Calculated properties

TASK run on K2NaNbSe4 [I-42m], (001) surface, 10.9 Å film finished: ionisation energy = 5.55 eV
r2SCAN+D3(BJ) run on ordered GaSe₀.₅S₀.₅ [R3m], isolated sheet, 3-layer-thick film (remark: doubtful) finished: ionisation energy = 6.03 eV